We ran rVV10 on an ultrathin sheet of AsClTe in P6₃mc (1L) and found that its ΔE_f is -0.31 eV/atom.

When an As atom occupying a Si lattice site (As_Si) (6-fold site) in MoSiTa in P6̄2m (1 out of 9) is calculated with r²SCAN, the density of states within about 0.4 eV of the Fermi energy is 0.300 states/eV per atom.

We ran r²SCAN on a (110)-oriented ordered TiTa₀.₅Nb₀.₅C₂ surface in P4mm (8.8 Å thin film) and found that its density of states within about 0.2 eV of the Fermi energy is 0.201 states/eV per atom.

We ran r²SCAN+SOC on a neutral C interstitial (Cᵢ) in C₇Hf₃Nb₃Ti in Cm (42-atom supercell, elemental reference states) (remark: doubtful: it includes the strain energy of another functional's geometry) and found that its energy of formation is 3.33 eV.

When a neutral Cu antisite on the Mn site (Cu_Mn) in CuGeMn₂ in P4/mmm (32-atom supercell, elemental reference states) is calculated with PET-OMat-S (machine-learned potential), the energy of formation is 0.26 eV.

We ran PET-OMat-S (machine-learned potential) on AlMg₂Pd₅ in Pbam and found that its lowest q = 0 optical phonon frequency ν_opt (minus sign if imaginary) is 53.71 cm⁻¹.

When Al₆FeRu in Pmn2₁ is calculated with r²SCAN, the ΔE_f is -0.37 eV/atom.

We ran WC on HfNb2Si2 in P4/mbm and found that its density of states within about 0.2 eV of the Fermi energy is 0.228 states/eV per atom.

We ran r²SCAN+SOC on CaCuPtGe2 in I-4m2 and found that its density of states within about 0.4 eV of the Fermi energy is 0.423 states/eV per atom.

We ran HSE06 on a (110)-oriented MnP-type zirconium monotelluride surface in Pnma (5.0 Å thin film) and found that its workfunction is 3.89 eV.

When SiAsS in P-1 is calculated with revTPSS, the CBM effective mass is 0.56 m_0.

We ran MS-B86bl on a neutral Pd antisite on the Pt site (Pd_Pt) in BaPd₈Pt₄ in C2/m (26-atom supercell, elemental reference states) (remark: doubtful: it includes the strain energy of another functional's geometry) and found that its energy of formation is 0.26 eV.